Calculated properties

Q: What does r2SCAN give for an O atom (bonded to 2 Ga and 1 Zn; 3.77 Å from the defect) at interstitial H (charge -1; as a hydroxyl; nearest metals Zn at 2.4 Å, Ga at 2.6 Å, In at 2.6 Å, In at 2.9 Å and Zn at 3.2 Å) in amorphous InGaZnO4 (remark: such values missed their lab check; a learned potential made the glass; it may ionize in a larger cell; metals trap two of the electrons, and in HSE06 such forms are almost never as stable as charge +1; includes a lasting rearrangement of the glass)?
A: The NQCC C_Q for ¹⁷O is 3.22 MHz and the EFG asymmetry parameter η is 0.20.